DFT results

crystal	space group	system	functional	remark	result
AlInP2	P-4m2	Ta_Al	r²SCAN	-	Q_Bader(Ta), q = +2 1.75 e; Q_Bader(Ta), q = +1 1.60 e; Q_Bader(Ta), q = 0 1.43 e
Ge4SeS3	P-1	interstitial Ta, an ordered alloy	r2SCAN+rVV10	this charge state isn't settled	Q_Bader(Ta), q = -1 1.43 e; Q_Bader(Ta), q = -2 1.37 e